Simulation summary

At the HSE06 with spin-orbit coupling where it matters, at 300 K level, Zn2TeS (Cm) shows a hole density-of-states effective mass (HSE06) of 0.68 mₑ.
At the HSE06 with spin-orbit coupling where it matters, at 300 K level, tetragonal BeCdTe2 (I-42d) shows a hole density-of-states effective mass (HSE06) of 0.55 mₑ.
According to HSE06 with spin-orbit coupling where it matters, at 300 K, orthorhombic ZnGeN2 (carriers: holes) has a hole density-of-states effective mass (HSE06) of 1.57 mₑ.
According to HSE06 with spin-orbit coupling where it matters, at 300 K, MgZnTe2 (P-4m2) has a hole density-of-states effective mass (HSE06) of 0.80 mₑ.
According to HSE06 with spin-orbit coupling where it matters, at 300 K, monoclinic Ta3YN6 (P21/m) has a hole density-of-states effective mass (HSE06) of 0.61 mₑ.
At the HSE06 with spin-orbit coupling where it matters, at 300 K level, monoclinic GaTlTe2 (C2/c) (carriers: holes) shows a hole density-of-states effective mass (HSE06) of 0.32 mₑ.
At the HSE06 with spin-orbit coupling where it matters, at 300 K level, tetragonal BeAg2SiSe4 (I-4) shows a hole density-of-states effective mass (HSE06) of 0.88 mₑ.
At the HSE06 with spin-orbit coupling where it matters, at 300 K level, tetragonal MgCu2SiSe4 (I-42m) shows a hole density-of-states effective mass (HSE06) of 0.82 mₑ.
At the HSE06 with spin-orbit coupling where it matters, at 300 K level, trigonal Mg2SrAs2 (P-3m1) shows a hole density-of-states effective mass (HSE06) of 0.81 mₑ.
At the HSE06 with spin-orbit coupling where it matters, at 300 K level, orthorhombic AlInP2 (Pmn21) shows a hole density-of-states effective mass (HSE06) of 1.16 mₑ.
At the HSE06 with spin-orbit coupling where it matters, at 300 K level, tetragonal AgBaTeF (P4/nmm) shows a hole density-of-states effective mass (HSE06) of 1.05 mₑ.
At the HSE06 with spin-orbit coupling where it matters, at 300 K level, orthorhombic In2BaTe4 (Cccm) (carriers: holes) shows a hole density-of-states effective mass (HSE06) of 0.52 mₑ.
According to HSE06 with spin-orbit coupling where it matters, at 300 K, trigonal Mg2CaAsP (P3m1) has a hole density-of-states effective mass (HSE06) of 0.59 mₑ.
According to HSE06 with spin-orbit coupling where it matters, at 300 K, AgGaSi3H2Cl3 (P-1) (carriers: holes) has a hole density-of-states effective mass (HSE06) of 1.32 mₑ.
According to HSE06 with spin-orbit coupling where it matters, at 300 K, BeHfN2 (P3m1) has a hole density-of-states effective mass (HSE06) of 0.60 mₑ.
According to HSE06 with spin-orbit coupling where it matters, at 300 K, monoclinic HgAg2GeSe3S (Cm) has a hole density-of-states effective mass (HSE06) of 0.64 mₑ.
At the HSE06 with spin-orbit coupling where it matters, at 300 K level, monoclinic ZrBe4N4 (C2/c) (carriers: holes) shows a hole density-of-states effective mass (HSE06) of 2.03 mₑ.
At the HSE06 with spin-orbit coupling where it matters, at 300 K level, rhombohedral InSmS2 (R-3m) (remark: without spin-orbit coupling) shows a hole density-of-states effective mass (HSE06) of 0.34 mₑ.
At the HSE06 with spin-orbit coupling where it matters, at 300 K level, rhombohedral MgCaTe2 (R-3m) shows a hole density-of-states effective mass (HSE06) of 0.59 mₑ.
According to HSE06 with spin-orbit coupling where it matters, at 300 K, trigonal BeSrPH (P3m1) has a hole density-of-states effective mass (HSE06) of 0.73 mₑ.
At the HSE06 with spin-orbit coupling where it matters, at 300 K level, monoclinic Be6Mg2Te3Se5 (Pm) (carriers: holes) shows a hole density-of-states effective mass (HSE06) of 0.55 mₑ.
At the HSE06 with spin-orbit coupling where it matters, at 300 K level, Ag2CdGeTeSe3 (Cm) shows a hole density-of-states effective mass (HSE06) of 0.52 mₑ.
According to HSE06 with spin-orbit coupling where it matters, at 300 K, tetragonal AlIn3Tl4S8 (P4/nbm) has a hole density-of-states effective mass (HSE06) of 0.89 mₑ.
At the HSE06 with spin-orbit coupling where it matters, at 300 K level, Ag2ZnBe3Al2Te8 (P1) (carriers: holes) shows a hole density-of-states effective mass (HSE06) of 0.46 mₑ.